Simulation summary

Mo4STe7 [P1], neutral Mo vacancy (site 2 of 4), 24-atom cell by r2SCAN+rVV10 → mean outward displacement of first-shell atoms from the defect site -0.016 Å, displacement d_max of the most displaced host atom 0.445 Å
Ca₃Cu₂Mn₂As₄ [P3̄m1], neutral Ca vacancy (12-fold site), 33-atom host supercell by r²SCAN → mean outward displacement of first-shell atoms from the defect site -0.014 Å, displacement d_max of the most displaced host atom 0.067 Å
O₂I [P2₁/c], neutral O vacancy (site 1 of 4), 24-atom host supercell by r2SCAN+D3(BJ) → mean outward displacement of first-shell atoms from the defect site -0.177 Å, displacement d_max of the most displaced host atom 0.707 Å
TiNbO₄ [Pmma], neutral O vacancy (next to 3 Ti), 24-atom host supercell by r²SCAN → mean outward displacement of first-shell atoms from the defect site 0.022 Å, displacement d_max of the most displaced host atom 0.139 Å